Calculated properties

## monoclinic HfO2, Ta at the Hf position paired with Ca at the Hf position, charge -2, spin 1/2, about C1 symmetry, nucleus: Ta with 7 O at 1.96 to 2.26 Å, part of the defect and with the most spin
HSE06 hybrid DFT results
remark: transition-metal guests' couplings missed their lab check; the orbital term is left out, and may be large; the isotropic part lacks core polarization; in a test radical the isotropic part was over 25% off the all-electron value
A_dip(¹⁸¹Ta) (A∥ = A_iso + 2A_dip): -71.3 MHz